First-principles data

According to PBEsol+D3(BJ), cubic In$_{4}$CdMgO$_{8}$ (space group F$\bar{4}$3m, #216) has a mean electron effective mass of 0.21 electron masses.
According to r²SCAN, Al5PSb4 (space group I-4) (-1.2% biaxial strain in the (001) plane) (remark: without LO-TO splitting) has a highest zone-center phonon frequency of 399 cm⁻¹.
At the MGGAC level, Li2LuYSe4 (space group P2/m, no. 10) (at the lattice parameters of Li2LaYSe4) shows a computed smallest direct gap of 2.592 eV.
According to DD-RSH-CAM+SOC, hexagonal LuRbS$_{2}$ (space group P6$_{3}$/mmc, #194) has a computed smallest direct gap of 4.889 eV.
At the r²SCAN level, tetragonal Zn$_{3}$PbO$_{4}$ (space group P$\bar{4}$m2, #115) shows a computed smallest direct gap of 1.250 eV.
At the PET-OMAD-S (machine-learned potential) level, InAl2P3 (space group I-4m2) (at 8 GPa) shows a mean lattice thermal conductivity at 300 K of 17.90 W/(m K), a lattice thermal conductivity across the c axis at 300 K of 21.31 W/(m K) and a mean lattice thermal conductivity at 300 K with a single isotope of each element of 17.92 W/(m K).
According to HSE06+D3(BJ), triclinic SnHfS$_{2}$Se$_{2}$ (space group P$\bar{1}$, #2) (remark: doubtful) has a computed band gap of 0.21 eV.
According to PET-OMat-S (machine-learned potential), ScCo2Al (space group Fm-3m) has a formation energy of -0.50 eV per atom.